r2SCAN+rVV10 run on clean Si(001)-2×1, band of the rock of SiH2 bonded to Si (mixed with the wag of SiH2 bonded to Si; one mode per cell) at the reacting site after the step Si2H6(g) → Si2H5* + H* (at the two atoms of one dimer (bare Si and bare Ge)), 2.4 nm² cell (remark: not checked against measurements; this method's intensities are noisy on Si and Ge, and weak ones by twofold or more; the product may have lower forms) finished: surface-normal component of the infrared intensity per cell = 12 km/mol